Sn-doped t-HfO2 (P42/nmc, 37.5% Sn on cation sites), zero pressure, one Hf20Sn12O64 SQS | HSE (remark: not checked against measurements; the tetragonal cell is distorted, and is tetragonal only on average) | shortest edge of the pseudocubic cell: 5.039 Å | middle edge of the pseudocubic cell: 5.087 Å | longest edge of the pseudocubic cell: 5.321 Å
t-phase (P42/nmc) Hf0.5Zr0.5O2 with Ga and Sc dopants on 6.25% and 6.25% of the cation sites and compensating vacancies on 3.12% of the O sublattice, zero pressure, one Hf14Zr14Ga2Sc2O62 SQS | r2SCAN+rVV10 (remark: not checked against measurements) | shortest edge of the pseudocubic cell: 5.066 Å | middle edge of the pseudocubic cell: 5.080 Å | longest edge of the pseudocubic cell: 5.083 Å
polar orthorhombic (Pca21) Hf0.5Zr0.5O2 with Ge on 6.25% of the cation sites, film constrained in plane to the (111) net of the polar phase, biaxially strained by +1%, own lowest-energy orientation, alloy modeled by one Hf15Zr15Ge2O64 SQS | LDA (remark: not checked against measurements) | shortest edge of the pseudocubic cell: 4.987 Å | middle edge of the pseudocubic cell: 5.011 Å | longest edge of the pseudocubic cell: 5.244 Å
Sm-doped m-HfO2 (P21/c), 6.25 cat% Sm, with 1.56% compensating O vacancies, zero pressure, one Hf30Sm2O63 SQS | r2SCAN+rVV10 (remark: not checked against measurements) | shortest edge of the pseudocubic cell: 5.140 Å | middle edge of the pseudocubic cell: 5.194 Å | longest edge of the pseudocubic cell: 5.304 Å